SiCl4 adsorbate on a clean amorphous InGaZnO4 substrate, coverage 0.86 per nm², reacted: split into SiCl3 (on O and Zn) and Cl (on Ga), 1 Si-Cl bond opened by ωB97M-V//r2SCAN+rVV10 (remark: not checked against measurements; one small patch, and a learned potential made the glass; other products may be lower) → reactive adsorption energy from the gas (negative if exothermic) -3.19 eV
AlIr (Pm-3m, #221), substrate-free layer, 0.42 nm thick, parallel to the (110) plane, 2 ML thick by RPBE on rescaled r2SCAN geometries → N(EF) 0.692 states/(eV atom)
one Ag atom on free-standing graphene with a divacancy whose 4 rim atoms are alternately substituted by N and O by rev-vdW-DF2 on r2SCAN+rVV10 geometries (remark: not checked against measurements) → penetration barrier through the sheet from the landing site 1.24 eV
Hf2Si2O5N2 in the amorphous state, reaction Hf-N + H2O → Hf-OH + H-N of one molecule with one Hf-N bond, at one 2.08 Å bond picked for a low transition state and for a low product, with the attacked Hf bonded to 3 N and 2 O, and the leaving N to 1 Si and 2 Hf at angles of 97° and 117° to the bond by r2SCAN on r2SCAN+rVV10 geometries (remark: barely checked against measurements; a learned potential made the glass; other bonds change too; probably about 0.2 eV too low, to judge by coupled cluster on molecules; the search is unsure in glasses with a metal; includes the molecule's move from another atom, where it may react more easily; the attacked bond doesn't fully break) → barrier height from the molecule's lowest-energy configuration adjacent to the bond 0.15 eV
Al (Fm-3m, #225), H bound to a monovacancy, exposed to H2 gas at 1 bar, equilibrium vacancy population, compound formation suppressed by PBEsol on rescaled r2SCAN geometries (remark: not checked against measurements) → base-10 logarithm of the solid solubility of hydrogen at 100 °C in atoms per matrix atom -16.1, base-10 logarithm of the solid solubility of hydrogen at 400 °C in atoms per matrix atom -10.0, base-10 logarithm of the solid solubility of hydrogen at 800 °C in atoms per matrix atom -7.2
planar-constrained hexagonal h-Al0.67Sc0.33N with 16.7% of the cations replaced by B, epitaxial constraint: wurtzite-phase (0001), biaxial strain -1%, single quasirandom configuration, Al24Sc16B8N48 by HSE06 on r2SCAN+rVV10 geometries (remark: not checked against measurements) → valence band offset (this phase's VBM minus the wurtzite film's, aligned on the anions) 0.51 eV, energy of the lowest unoccupied state measured from the wurtzite film's, with the anions as the common reference -0.20 eV
amorphous InGaZnO_x (In/Ga/Zn molar ratio 2/2/1), O atom (bonded to 2 In and 1 Ga at 1.86 to 2.27 Å), quenched sample no. 6, free of defects by r2SCAN with semicore states (remark: such values missed their lab check; a learned potential made the glass) → nuclear quadrupole coupling constant C_Q of ¹⁷O 5.06 MHz
amorphous InGaZnO_x (In/Ga/Zn molar ratio 2/1/1), O atom (bonded to 2 In and 1 Ga; 3.18 Å from the defect) at an O vacancy holding one H (charge -1; as H on metal; the missing O was bonded to 1 In, 1 Ga and 1 Zn; nearest metals In at 2.2 Å, In at 2.6 Å, Ga at 3.3 Å, Zn at 3.6 Å and Ga at 3.8 Å) by DFT (r2SCAN) (remark: not checked against measurements; a learned potential made the glass; it may ionize in a larger cell; metals trap two of the electrons, and in HSE06 such forms are almost never as stable as charge +1; includes a lasting rearrangement of the glass; without the cell's charged background, about 0.2 eV higher per unit of positive charge; with the core hole its sign may differ) → initial-state oxygen 1s core-electron binding energy minus its mean value in the film without defects -0.34 eV, initial-state O 1s core-level shift (CLS) from the same atom's binding energy in the pristine structure -0.10 eV
diamond cubic Si (Fd-3m, #227), complex of a substitutional Al impurity and a substitutional Bi impurity, charge 0, atom: Al with 3 Si at 2.39 Å and 1 Bi at 2.66 Å, part of the defect by PBEsol ΔSCF on r2SCAN geometries (remark: such values missed their lab check, which had only other elements; one k-point can split like atoms by about 0.3 eV) → Al 2p BE shift referenced to the aluminum-on-silicon defect with charge -1 0.63 eV
amorphous InGaO_x (In/Ga = 1/2), O atom (bonded to 1 In and 2 Ga; 3.08 Å from the defect) at an O vacancy holding one H (charge -1; as H on metal; the missing O was bonded to 2 In and 2 Ga; nearest metals Ga at 1.9 Å, Ga at 2.4 Å, In at 2.5 Å, In at 2.6 Å and In at 2.7 Å) by DFT (r2SCAN) (remark: not checked against measurements; a learned potential made the glass; metals trap two of the electrons, and in HSE06 such forms are almost never as stable as charge +1; without the cell's charged background, about 0.2 eV higher per unit of positive charge; with the core hole its sign may differ) → initial-state oxygen 1s core-electron binding energy minus its mean value in the film without defects 0.02 eV, initial-state O 1s core-level shift (CLS) from the same atom's binding energy in the pristine structure 0.05 eV
amorphous SiO2 with 4.1 OH/nm², reaction O-H* + MoCl5 → O-MoCl4* + HCl at a full inhibitor layer of methanesulfonic acid (bound by MeSO3H + OH* → CH3SO3* + H2O; 3.4 per nm²), 1.45 nm² supercell by optB88-vdW//r2SCAN+rVV10 (remark: not checked against measurements; one patch of a glass that a learned potential made; the slab has a lower form) → E(adsorbed products) − E(separated reactants) 1.42 eV, reaction energy from the separated reactants to the separated products 1.02 eV
4H-SiC (P6_3mc, #186), complex of an Al atom occupying a Si lattice site and a vacant C site, 4H polytype, C(h) and Si(k) sites, q = 0, S = 1/2, symmetry ~Cs by r2SCAN on HSE06 geometries → N↑ − N↓ summed over all Al atoms 0.02 electrons, N↑ − N↓ summed over all C atoms 0.25 electrons, N↑ − N↓ summed over all Si atoms 0.73 electrons